Calculated properties

- cubic Pb2VF6 (Fm-3m): r2SCAN ΔH_f -2.57 eV atom⁻¹
- Ba3CaSi2 (P21/m): PBE ρ 3.94 g/cm³, ΔE vs. competing phases 1 meV/atom, cohesive energy E_c 3.16 eV atom⁻¹, DOS(E_F) 0.018 per eV per atom